DFT results

delta-Ni2Si by r2SCAN => thermal pressure coefficient along the a axis at 300 K 6.2 MPa/K, ∂Pb/∂T at constant strain at 300 K 7.4 MPa/K, temperature derivative of thermal pressure in the c direction at 300 K 7.3 MPa/K
KFe2Se3 in Cmcm by r2SCAN => first-neighbor distance r(Fe–Se) 2.34 angstrom, first-neighbor distance r(K–Se) 3.56 angstrom
MnPt3O6 in Cmmm, at 600 K by r²SCAN+U => lattice thermal conductivity 14 W/(m·K), κ_lat without phonon-isotope scattering 14 W/(m·K), lattice thermal conductivity κL for 100 nm grains 8.2 W/(m·K), lattice contribution to the thermal diffusivity 4.2 mm²/s, volumetric heat capacity at constant volume 3.32 MJ/(m³ K), heat-capacity-weighted anharmonic linewidth (% of frequency) 1.7
Ni2CoTeO6 in R3 by r²SCAN+U (remark: without LO-TO splitting) => highest phonon wavenumber at q = 0 (without LO–TO splitting) 674 cm⁻¹